Computed values

formula, symmetry, case, method, remark, result
4H-SiC, -, "magnesium–aluminum defect pair (Mg(Si)–Al(Si)), 4H polytype, charge -1, spin 1, on the hexagonal site of Si and the quasi-cubic site of Si, about Cs symmetry, nucleus: Si with 4 C at 1.85 to 1.89 Å, 3.84 Å from the atom with the most spin, mean of 2 alike", DD-PBE0 on HSE06 geometries, -, Voronoi atomic spin population ρ 0.005 electrons
zinc-blende GaAs, F-43m, "Pt on Ga's site, charge +1, spin 1, about Cs symmetry, nucleus: As with 4 Ga at 2.45 to 2.46 Å, 6.16 Å from the atom with the most spin, mean of 2 alike", DD-PBE0 on HSE06 geometries, the ground state is unsure; sensitive to the k-mesh, Voronoi atomic spin population ρ 0.026 electrons
monoclinic HfO2, P21/c, "C on O's site next to Sc on Hf's site, charge 0, spin 1/2, on the O site with 3 Hf at a mean 2.08 Å, about C1 symmetry, nucleus: Hf with 6 O at 2.01 to 2.29 Å and 1 C at 2.49 Å, 2.49 Å from the atom with the most spin", DD-PBE0 on HSE06 geometries, -, Voronoi atomic spin population ρ 0.073 electrons
bixbyite Y2O3, -, "silicon replacing yttrium (Si(Y)), charge 0, spin 1/2, on the Y site with 6 O at a mean 2.28 Å, about C1 symmetry, nucleus: Y with 6 O at 2.22 to 2.75 Å, 3.9 Å from the atom with the most spin", HSE06, this charge is never the stable one, Voronoi atomic spin population ρ 0.215 electrons; PAW-sphere s spin population of the atom 0.015 electrons; l = 1 component of the spin population in the atom's PAW sphere 0.040 electrons; d-orbital spin population in the atom's PAW sphere 0.088 electrons; f-electron spin density integrated over the atomic PAW sphere 0.003 electrons
monoclinic ZrO2, P21/c, "C on O's site next to Mg on Zr's site, charge -1, spin 1/2, on the O site with 3 Zr at a mean 2.09 Å, about C1 symmetry, nucleus: Zr with 6 O at 2.05 to 2.29 Å and 1 C at 2.61 Å, 2.61 Å from the atom with the most spin", HSE06, this charge is never the stable one, Voronoi atomic spin population ρ 0.095 electrons; PAW-sphere s spin population of the atom 0.014 electrons; l = 1 component of the spin population in the atom's PAW sphere 0.005 electrons; d-orbital spin population in the atom's PAW sphere 0.051 electrons; f-electron spin density integrated over the atomic PAW sphere 0.001 electrons
AlN, -, "vacancy–magnesium defect pair (Vac(N)–Mg(Al)), charge -1, spin 1/2, about Cs symmetry, nucleus: Al with 4 N at 1.88 to 1.89 Å, 3.04 Å from the atom with the most spin", HSE06, -, Voronoi atomic spin population ρ 0.009 electrons; PAW-sphere s spin population of the atom 0.002 electrons; l = 1 component of the spin population in the atom's PAW sphere 0.003 electrons; d-orbital spin population in the atom's PAW sphere 0.001 electrons
anatase TiO2, No. 141, "chromium replacing titanium (Cr(Ti)), charge -1, spin 3/2, about D2d symmetry, nucleus: Cr with 6 O at 1.97 to 1.98 Å, part of the defect and with the most spin", r2SCAN on HSE06 geometries, -, Voronoi atomic spin population ρ 2.723 electrons
zinc-blende SiGe, -, "zinc interstitial (Zn(i)), an ordered alloy, charge +1, spin 1/2, about Td symmetry, nucleus: Si with 4 Ge at 2.40 Å, 7.22 Å from the atom with the most spin, mean of 4 alike", DD-PBE0 on HSE06 geometries, -, Voronoi atomic spin population ρ 0.001 electrons
Si, -, "chromium–gallium defect pair (Cr(i)–Ga(Si)), charge +1, spin 2, about Cs symmetry, nucleus: Cr with 1 Ga at 2.46 Å and 9 Si at 2.52 to 2.82 Å, part of the defect and with the most spin", PBEsol on HSE06 geometries, -, Voronoi atomic spin population ρ 3.032 electrons
hexagonal La2O3, -, "copper replacing lanthanum (Cu(La)), charge +2, spin 1, about C1 symmetry, nucleus: La with 7 O at 2.34 to 2.81 Å, 2.72 Å from the atom with the most spin, mean of 2 alike", PBEsol on HSE06 geometries, "a lower, rearranged state exists", Voronoi atomic spin population ρ -0.005 electrons
rutile SnO2, P42/mnm, "Sb on Sn's site next to Zn on Sn's site, charge 0, spin 1/2, about Cs symmetry, nucleus: Sn with 6 O at 2.01 to 2.08 Å, 4.69 Å from the atom with the most spin", PBEsol on HSE06 geometries, -, Voronoi atomic spin population ρ -0.001 electrons
bixbyite In2O3, No. 206, "oxygen–zirconium defect pair (O(i)–Zr(In)), charge 0, spin 1/2, on the In site with 6 O at a mean 2.19 Å, about C1 symmetry, nucleus: In with 6 O at 2.12 to 2.27 Å, 2.59 Å from the atom with the most spin", PBEsol on HSE06 geometries, this charge is never the stable one, Voronoi atomic spin population ρ 0.004 electrons
HfZrO4, No. 7, "silicon–nitrogen defect pair (Si(Hf)–N(O)), polar orthorhombic phase, Hf and Zr in alternate (001) planes, charge +2, spin 1/2, on the O site with 2 Hf and 2 Zr at a mean 2.19 Å, about C1 symmetry, nucleus: N with 1 O at 1.36 Å, 1 Si at 1.81 Å and 1 Zr at 2.39 Å, part of the defect and with the most spin", r2SCAN on HSE06 geometries, -, Voronoi atomic spin population ρ 0.680 electrons
GaP, -, "zirconium replacing gallium (Zr(Ga)), charge -1, spin 1, about Td symmetry, nucleus: P with 4 Ga at 2.35 to 2.36 Å, 9.74 Å from the atom with the most spin, mean of 12 alike", DD-PBE0 on HSE06 geometries, a mean over unlike nuclei or directions, Voronoi atomic spin population ρ 0.003 electrons
InP, -, "vacancy–magnesium defect pair (Vac(P)–Mg(In)), charge +1, spin 1/2, about C3v symmetry, nucleus: In with 3 P at 2.52 Å, with the most spin, mean of 3 alike", HSE06, this charge is never the stable one, Voronoi atomic spin population ρ 0.198 electrons; PAW-sphere s spin population of the atom 0.012 electrons; l = 1 component of the spin population in the atom's PAW sphere 0.086 electrons; d-orbital spin population in the atom's PAW sphere 0.004 electrons
theta-Al2O3, -, "magnesium–hafnium defect pair (Mg(Al)–Hf(Al)), charge -1, spin 1/2, on the Al site with 6 O at a mean 1.93 Å and the Al site with 6 O at a mean 1.93 Å, about C1 symmetry, nucleus: Hf with 6 O at 2.05 to 2.26 Å, part of the defect and with the most spin", r2SCAN on HSE06 geometries, -, Voronoi atomic spin population ρ 0.405 electrons
zircon-type HfSiO4, -, "aluminum–aluminum defect pair (Al(Si)–Al(Si)), charge -1, spin 1/2, about Cs symmetry, nucleus: Al with 4 O at 1.70 to 1.81 Å, part of the defect, 1.81 Å from the atom with the most spin", DD-PBE0 on HSE06 geometries, this charge is never the stable one, Voronoi atomic spin population ρ -0.005 electrons